Formula  Symmetry  System  Functional  Remark  Energy of substitution [eV]
cubic Be₃ZnTe₄  P4̄3m  As replacing Te, 1 in 32  DFT-HSE06  -  1.52
monoclinic Pb₂SnS₂Se  Pm  Br replacing S (site 4 of 4), 1 in 8  DFT (LDA)  doubtful: it includes the strain energy of another functional's geometry  -0.08
LiRhGa2  Fm-3m  Ir substituting for Rh, 1 in 8  DFT-PBEsol  -  0.30
CoPt6In  Pmmm  Fe substituting for Co, 1 in 4  DFT-r2SCAN  doubtful  -0.77
triclinic Ta₂WV₃C₆  P1̄  Ti replacing vanadium (site 2 of 2), 1 in 6  DFT-HSE06  -  -1.43
CsCl-type RuSi  Pm-3m  V substituting for Ru, 1 in 16  r2SCAN+SOC  doubtful: it includes the strain energy of another functional's geometry  1.24
pyrite-type FeF₂  -  Cu replacing Fe, 1 in 16  r2SCAN+rVV10  -  -2.22
Nb5Ir4Rh  P4/mmm  Pd substituting for Rh, 1 in 4  vdW-DF3-opt1  -  0.17